Compound & System & Theory & Remark & Result \\
\hline
NH$_3$/CoSi(100) with mixed Co/Si termination & - & RPBE//rev-vdW-DF2 & the same calculation in rev-vdW-DF2 missed its lab check on binding energies & adsorption free energy in the harmonic approximation at 200 °C and 10 Pa 0.41 eV; adsorption free energy in the harmonic approximation at 300 °C and 10 Pa 0.63 eV; adsorption free energy in the harmonic approximation at 400 °C and 10 Pa 0.86 eV \\
w-AlN & phosphorus-for-nitrogen substitution (PN) & DD-RSH-CAM & - & emission linewidth at 300 K for electron capture by the +1 charge state 0.60 eV \\
splitting of adsorbed SiClF$_2$ into adsorbed SiF$_2$ and one chlorine adatom on the silicon-terminated (10$\bar{1}$1) plane of hexagonal MoSi$_2$ & - & optB88-vdW//rev-vdW-DF2 & the same calculation in rev-vdW-DF2 missed its lab check; the saddle has no imaginary mode on a rigid slab & activation barrier relative to the adsorbed reactant 0.12 eV \\
amorphous In-Ga-Zn-O (In:Ga:Zn = 3:2:1) & In atom (bonded to 5 O; 3.53 Å from the defect) at an O vacancy (charge +2; the missing O was bonded to 2 In, 1 Ga and 1 Zn; nearest metals Zn at 2.5 Å, In at 2.8 Å, Ga at 2.8 Å, In at 3.3 Å and In at 3.5 Å) & LAK on r²SCAN geometries & such values missed their lab check, which had only other elements; a learned potential made the glass; includes a lasting rearrangement of the glass; the sign means little, as η is near 1 & ¹¹⁵In NMR quadrupolar coupling parameter C_Q 159 MHz \\
Al(N(CH$_3$)$_2$)2Cl* → Al(N(CH$_3$)$_2$)Cl* + N(CH$_3$)$_2$* on the Al/Rh-terminated RhAl(110) surface & - & optB88-vdW//rev-vdW-DF2 & this method puts whole depositions too far uphill & energy of reaction with all species adsorbed separately 0.28 eV \\
amorphous In-Ga-Zn-O (In:Ga:Zn = 2:1:2) & O atom (bonded to 2 In and 2 Zn; 2.94 Å from the defect) at an O vacancy holding one H (charge -1; as H on metal; the missing O was bonded to 3 In and 1 Ga; nearest metals Ga at 1.6 Å, In at 2.2 Å, In at 2.4 Å, In at 2.5 Å and Ga at 3.4 Å) & HSE06 on r²SCAN geometries & such values missed their lab check; a learned potential made the glass; the structure isn't a minimum in HSE06; it may ionize in a larger cell; metals trap two of the electrons, and in HSE06 such forms are almost never as stable as charge +1 & ¹⁷O quadrupole coupling constant (C_Q) -1.91 MHz \\
polar orthorhombic (Pca21) Hf0.5Zr0.5O2 & (011) film at -1% biaxial strain, one quasi-random Hf16Zr16O64 cell, single domain, axis 1 the long one and 3 along the polarization as counted from fluorite & r²SCAN+rVV10 & not checked against measurements & piezoelectric stress constant e33 -1.51 C m⁻²; piezoelectric stress constant e31 -1.26 C m⁻²; piezoelectric stress constant e32 -1.54 C m⁻²; piezoelectric stress constant e15 -0.14 C m⁻²; piezoelectric stress constant e24 0.75 C m⁻² \\
the gas-phase dissociation SnCl3(NEt2)⁺ → SnCl3⁺ + NEt2 & - & ωB97M-V//ωB97X-D3(BJ) & not checked against measurements; the ion is at best metastable & D(0 K) 3.08 eV \\